{"compound": "BaI2", "space_group": "Pnma", "method": "DFT (PBEsol)", "remark": "doubtful", "hole mass (harmonic mean over directions) [m_e]": 0.700}
{"compound": "YAlTaNbO8", "space_group": "P2, no. 3", "system": "uniaxially strained by -1% along [010]", "method": "DFT (PBEsol)", "hole mass (harmonic mean over directions) [m_e]": 2.286, "energy relative to the unstrained cell [meV/atom]": 0.478, "uniaxial stress, positive in tension [GPa]": -1.351}
{"compound": "Ag3Cu3Sn2", "space_group": "Pm", "method": "PET-MAD-S 1.6 (machine-learned potential)", "volume [Å³/atom]": 16.5}
{"compound": "GeSn2N4", "space_group": "I-42d, no. 122", "method": "DFT (PBE)", "remark": "without LO-TO splitting", "top optical phonon [cm-1]": 744}